{"formula": "breaking of the Ge–O bond of cluster Ge(GeH3)2(OH)–OGeH3 (model of the native oxide on germanium) by OH⁻ ions in water", "case": "3 extra explicit H2O, [etchant] = 1 M, associative pathway", "xc": "ωB97M-V/C-PCM//B3LYP-D4", "remark": "this method missed its lab check", "Gibbs free energy of activation ΔG‡ at 25 °C for the greatest climb from the reactants or any previously reached minimum [kJ mol⁻¹]": 33.3, "log10(k_Eyring/s⁻¹) per bond at 25 °C with 1 mol/L etchant": 7.0}